Computed values

## AlVO$_{4}$ (C2/m)
r2SCAN results
net magnetic moment μ: 0.00 μ_B/atom

## Li7O2F3 (I4/mmm)
r²SCAN+rVV10 results
net magnetic moment μ: 0.00 μ_B/atom

## Li$_{2}$Cr$_{2}$O$_{7}$ (P2$_{1}$/c)
r²SCAN+rVV10 results
net magnetic moment μ: 0.00 μ_B/atom

## Be$_{3}$N$_{2}$ (R$\bar{3}$c)
r2SCAN results
net magnetic moment μ: 0.00 μ_B/atom

## Ti$_{3}$C (P$\bar{6}$m2)
r2SCAN results
remark: the magnetic order is undecided
net magnetic moment μ: 0.00 μ_B/atom

## Ti$_{2}$PbO (P6$_{3}$/mmc)
r2SCAN results
net magnetic moment μ: 0.00 μ_B/atom

## MgBe$_{4}$O$_{5}$ (I$\bar{4}$)
r²SCAN+rVV10 results
net magnetic moment μ: 0.00 μ_B/atom

## Sr$_{7}$LaMnNb$_{15}$O$_{48}$ (P1)
r2SCAN results
remark: the magnetic order is undecided
net magnetic moment μ: 0.04 μ_B/atom

## Ru2MnSn (Fm-3m)
r2SCAN results
net magnetic moment μ: 0.00 μ_B/atom

## Nb$_{16}$InPbSi$_{6}$C$_{8}$ (P$\bar{6}$2m)
r2SCAN results
net magnetic moment μ: 0.00 μ_B/atom

## ZrTaVIr$_{3}$Sn$_{2}$Bi (Cm)
r2SCAN results
net magnetic moment μ: 0.00 μ_B/atom

## Ti7WSnO (C2221)
r2SCAN results
net magnetic moment μ: 0.00 μ_B/atom

## Cs$_{3}$Sc$_{7}$S$_{12}$ (P31m)
r²SCAN+rVV10 results
net magnetic moment μ: 0.00 μ_B/atom

## Ca$_{2}$Sc$_{2}$O$_{5}$ (Pnma)
r²SCAN+rVV10 results
net magnetic moment μ: 0.00 μ_B/atom

## Pt$_{6}$PbSn (Fm$\bar{3}$m)
r2SCAN results
net magnetic moment μ: 0.00 μ_B/atom

## Mg7Fe2O9 (C2/m)
r²SCAN+U results
net magnetic moment μ: 0.00 μ_B/atom